Computed values

At the r2SCAN+U+rVV10 level, cesium chromium tribromide (C2/c) shows an average electron effective mass of 4.10 mₑ. At the r2SCAN+U level, NiRuSbO6 (P-31c) shows an average volume per atom of 11.0 Å³ per atom. At the r2SCAN meta-GGA level, La2ScSbO7 (Imma) shows an elastic modulus c44 of 95.5 GPa, an elastic modulus c55 of 92.4 GPa and an elastic modulus c66 of 81.3 GPa. According to r2SCAN meta-GGA, Sc4W2In3C3 (C2/c) has an EFG tensor eigenvalue Vzz for W of 19.8 ×10²¹ V/m² and a η of the EFG at W of 0.45.